DFT results

Q: What does PBE give for the point defect P_C (site 2 of 2) in zirconium aluminum carbide Zr5Al2C3 (C2/m, no. 12) (1 in 9) (remark: doubtful: it includes the strain energy of another functional's geometry)?
A: The ΔE_sub is -0.10 eV.

Task: estimate the PBEsol result for the point defect F_C in diamond (C) (1 in 32).
Answer: ΔE_sub 6.86 eV

Task: estimate the PBE+D3(BJ) result for Ge substituting for Ga (next to 1 Ga and 3 Se) in Ga2SeS (P-6m2) (1 in 16) (remark: doubtful).
Answer: ΔE_sub 1.57 eV

Q: What does r²SCAN give for the point defect Fe_Si in SiGe (P-6m2, no. 187) (1 in 18) (remark: doubtful: it includes the strain energy of another functional's geometry)?
A: The ΔE_sub is 2.16 eV.